Computed values

compound, space group, system, theory, remark, result
NH3-covered Al/Rh-terminated RhAl(110), -, simulation cell of 1.01 nm² in the surface plane, r2SCAN+rVV10//rev-vdW-DF2, not checked against measurements, "adsorption energy per adsorbate averaged over the adlayer, 1.0 per square nanometre, negative if bound -0.92 eV; adsorption energy per adsorbate averaged over the adlayer, 2.0 per square nanometre, negative if bound -0.98 eV; adsorption energy per adsorbate averaged over the adlayer, 3.0 per square nanometre, negative if bound -0.82 eV; adsorption energy per adsorbate averaged over the adlayer, 4.0 per square nanometre, negative if bound -0.74 eV; adsorption energy per adsorbate averaged over the adlayer, 4.9 per square nanometre, negative if bound -0.69 eV"
o-HfO2, Pca21, "V_O-H_i complex, charge +1, at a 3-fold site of O, C1 symmetry, local vibrational mode: the 3rd highest of 3", r²SCAN, the H fills the vacancy; may lie within the host's longitudinal optical band, mode kinetic energy fraction on the defect H 0.86
the gas-phase reaction CH3CH2SH + cyclo[OSiH2OSiH2] → CH3CH2SSiH2OSiH2OH, -, second reactant: a molecular model of a siloxane ring of two Si; surface modeled: silica, CCSD(T)//ωB97X-D3(BJ), not checked against measurements, ΔrH(298 K) -82.7 kJ mol⁻¹
alpha-quartz SiO2(0001) bearing 9.7 geminal silanol groups per square nanometer, -, "N atom (in C12H33N4Zr; bonded to H, 2 C and Zr; donating an H bond to O) of reacted Zr(NEtMe)4 (turned into C12H33N4Zr (with H from the slab, on O)), adsorbed at an areal density of 0.70/nm²", r2SCAN+rVV10, other products may be lower, bonded N–H distance 1.02 Å; bonded N–C distance 1.48 Å; bonded N–Zr distance 2.41 Å; H···O distance as donor D in D–H···O 2.04 Å; vertical position with respect to the top non-H surface atom prior to adsorption 2.3 Å
Ru_4 cluster on the clean Ta-terminated θ-TaN(0001) surface, -, "lowest total energy among the structures sampled, no cluster-surface reaction", PBEsol, "the same calculation in r2SCAN+rVV10 missed its lab check; a larger cell may hold a lower, longer shape", "Eb/n relative to isolated adatoms (positive = attractive) -0.22 eV; energy required to detach a single atom from the cluster onto the bare surface as an isolated adatom -0.36 eV; E/atom above the bulk metal 0.07 eV; cohesive energy per atom of the adsorbed cluster, including its bonding to the surface, vs. free atoms (positive = bound) 7.70 eV; dissociation energy into adsorbed 2-atom and 2-atom clusters -0.24 eV"
bare Mo(110), -, "reaction Mo(NMe2)4 → Mo(NMe2)3* + NMe2* (Mo(NMe2)4 = tetrakis(dimethylamido)molybdenum) at a full inhibitor layer of acetylacetone (enol) (bound by Hacac → C5H7O2* + ½ H2; 3.3 per nm²), 1.54 nm² cell", r2SCAN+rVV10, "not checked against measurements; from a constrained structure, not a true saddle; the inhibitors move aside, over an unknown barrier", "apparent activation energy relative to the separated reactants 4.30 eV; Ea from the adsorbed state 5.03 eV; shift of the transition-state energy by the inhibitor, inhibited less uninhibited surface, each at its best site 8.57 eV"
glassy InGaZnO4, -, "O atom (bonded to 1 In and 2 Ga at 1.83 to 2.13 Å), quenched structure 7, no defects", r2SCAN with semicore states, such values missed their lab check; a learned potential made the glass, C_Q (e²qQ/h) of ¹⁷O 5.19 MHz
monoclinic ZrO2, P21/c, "F on O's site next to interstitial F, in its lowest form at each charge", r²SCAN, not checked against measurements, "charge-state transition level (0/+1) referenced to the VBM 0.04 eV; rate of change with pressure of ET − EV for the (+1/0) level -20 meV/GPa; pressure dependence of the (+1/0) level depth below EC, d(EC − ET)/dP 21 meV/GPa"
single Co adatom on a single pseudomorphic layer of Mo on Ru(0001), -, -, transition-state theory on RPBE with r2SCAN+rVV10's prefactor, not checked against measurements; functionals disagree on its spin; the added element's arrangement is assumed, hopping rate per path in the easiest direction at 25 °C 5.1e+08 s⁻¹; hopping rate per path in the easiest direction at 100 °C 3e+09 s⁻¹; hopping rate per path in the easiest direction at 250 °C 2.3e+10 s⁻¹; hopping rate per path in the easiest direction at 400 °C 7e+10 s⁻¹
substrate-free film with 5 layers of cations cut parallel to (100) from a theta-phase Al2O3 crystal (C2/m), -, "clean slab, indexed to a 11.8 × 2.9 × 5.6 Å bulk cell", HSE06 on r2SCAN+rVV10 geometries, not checked against measurements, "surface energy σ (mean of both faces) 0.98 J m⁻²; energy relative to the bulk α (corundum, R-3c) phase 244.1 meV per cation; energy of the crystal that it was cut from relative to the bulk α (corundum, R-3c) phase 44.9 meV per cation; magnitude of the vacuum-level offset between the two faces 2.67 eV"
"Ir(111)-(2×2)-O (θ = 1/4, fcc sites)", -, "C atom (bonded to H and 2 C, and to Ir of the surface) of intact adsorbed acetylacetone (enol), adsorbed at an areal density of 0.98/nm²", RPBE ΔSCF on r2SCAN+rVV10 geometries, not checked against measurements; a bond of the surface opens, "core-level C 1s binding-energy shift (relative to C bonded to H and 2 C in gaseous Hacac, after adding the adsorbate-free surface's work function) -1.13 eV"
"AlN(10-10), with one OH on each top Al and one H on each top N", -, "band of the Al-O stretch of OH bonded to Al (one mode per cell), 0.9 nm² cell", rev-vdW-DF2, not checked against measurements, IR intensity per cell with the field normal to the surface 320 km/mol
gaseous In2(C2H7N2)2(Me)4 in the saturated vapor over solid In2(C2H7N2)2(Me)4 (C2H7N2 has SMILES CN(C)[NH-]), -, "hypothetical molecular crystal built by substitution in the Ga analogue's structure, P-1, 1 f.u. in the primitive cell", r2SCAN+rVV10//rev-vdW-DF2, "the same calculation in rev-vdW-DF2 missed its lab check on differences between like compounds; melting and decomposition are ignored; the real compound may be bridged, and far less volatile", equilibrium mole fraction at the temperature corresponding to a vapor pressure of 1 mmHg 1
SiI2 on Si-terminated TaSi2(10-12), -, -, detailed balance with unit sticking on r2SCAN+rVV10//rev-vdW-DF2, "the same calculation in rev-vdW-DF2 missed its lab check on binding energies; some starts fell apart, so it may be short-lived", common logarithm of the desorption rate coefficient k_des in s⁻¹ at 200 °C -9.0; common logarithm of the desorption rate coefficient k_des in s⁻¹ at 300 °C -4.5; common logarithm of the desorption rate coefficient k_des in s⁻¹ at 400 °C -1.3
single gas-phase pair of neutral Ga and Cs atoms, -, "lowest electronic state found, unrestricted calculation", scalar-relativistic r2SCAN, -, expectation value of the total spin-squared operator S² at r = 2.2 Å 2.01; expectation value of the total spin-squared operator S² at r = 2.4 Å 2.01; expectation value of the total spin-squared operator S² at r = 2.6 Å 2.01; expectation value of the total spin-squared operator S² at r = 2.8 Å 2.01
gas-phase DI channel e⁻ + MoO2ClI → 2e⁻ + MoO2Cl⁺ + I, -, -, CCSD(T)//ωB97X-D3(BJ), not checked against measurements; some of this molecule's thresholds have a large triples correction, "Eth (thermochemical, 0 K) 12.14 eV"
"loss of one I atom from adsorbed SiI2OH to the surface, forming SiIOH* and I*, on Si-terminated MoSi2(112) in the tetragonal phase", -, -, harmonic transition-state theory on RPBE//rev-vdW-DF2, -, "log10 of the rate constant of the forward reaction in s⁻¹ at 200 °C 10.9; log10 of the rate constant of the forward reaction in s⁻¹ at 300 °C 11.2; log10 of the rate constant of the forward reaction in s⁻¹ at 400 °C 11.4; 300 °C reverse rate constant per site at unit coverages, log10(k/s⁻¹) 7.6"
"amorphous Si3N4 with 4.3 NH2 and 4.3 NH per nm², carrying the product of Mo(PhEt)2 → Mo(PhEt)* + PhEt", -, "reaction Mo(PhEt)* + H2 → Mo(H2)* + PhEt (with further changes of bonds, with the co-reactant's H-H bond parted), 1.16 nm² cell, gas at 10 Pa", transition-state theory on optB88-vdW//r2SCAN+rVV10, not checked against measurements; a lower path may exist; its edge-sharing tetrahedra may be unusually reactive; one patch of a glass that a learned potential made; other bonds change too; the precursor's own reaction is doubtful; the saddle covers only part of the step; the slab has a lower form, "log10 of the net rate per site in s⁻¹ at 150 °C, for this reaction in the absence of competing ones -13.9; log10 of the net rate per site in s⁻¹ at 250 °C, for this reaction in the absence of competing ones -10.6; log10 of the net rate per site in s⁻¹ at 350 °C, for this reaction in the absence of competing ones -8.3; log10 of the net rate per site in s⁻¹ at 450 °C, for this reaction in the absence of competing ones -6.7"
elementary step AlH(CH3)I* → AlHI* + CH3* on θ-CuAl2(001) with Al termination, -, -, RPBE//rev-vdW-DF2, -, reaction barrier measured from the adsorbed reactant 0.64 eV; ETS relative to the gas-phase reactant -0.60 eV
AlP, F-43m, "inclusion of four hexagonally stacked layers on (111), both faces together", LDA on r2SCAN geometries, not checked against measurements, planar fault energy 31.6 mJ/m²
wurtzite ZnO, P63mc, "Y_Zn defect, +1 charge state, 1 × 10²⁰ defects per cm³, at 300 K within the relaxation time approximation, excluding scattering by free carriers", r2SCAN + T-matrix and Boltzmann transport, this method missed its lab check on dopants that give free carriers; the defect's scattering is probably a little low, phonon frequency at 50% cumulative lattice thermal conductivity 2.6 THz; phonon mean free path at 50% cumulative thermal conductivity 45 nm
SiHCl3* dissociation to SiHCl2* + Cl* at the (211) surface of rhodium, -, -, optB88-vdW//rev-vdW-DF2, the same calculation in rev-vdW-DF2 missed its lab check; it probably has a faster way to split; the saddle is mainly another motion than the bond's breaking; further bonds break past the saddle, reaction barrier measured from the adsorbed reactant 0.12 eV; ETS relative to the gas-phase reactant -0.84 eV
H_i near the a-Al2O3/a-SiO2 interface, -, "depth of 4.9 Å in amorphous Al2O3 from interface 2, 1 O neighbor(s) in charge state +1, 2 Al neighbor(s) in charge state -1", HSE06, "one site in one model; a metastable level; the H stays a proton, with its electrons on the stack's own atoms; this method missed its lab check", +1/0 trap level above the valence band edge of amorphous Al2O3 5.33 eV; trap level (+1/0) below EC of a-Al2O3 0.11 eV; +1/0 trap level above the valence band edge of amorphous SiO2 5.82 eV; trap level (+1/0) below EC of a-SiO2 1.66 eV
gas-phase reaction IrCl2⁻ → IrCl⁻ + Cl, -, -, ωB97M-V//ωB97X-D3(BJ), not checked against measurements; a ground state's spin is unsure, D(0 K) 5.20 eV